{"compound": "BaMgIn3", "space_group": "I-4m2", "method": "BEEF-vdW", "theoretical E_g [eV]": 0.00}
{"compound": "YbScRh2Te2", "space_group": "P-4m2", "system": "-1% biaxial strain in the (001) plane", "method": "HSE06 hybrid DFT", "remark": "4f levels left out", "theoretical E_g [eV]": 0.00}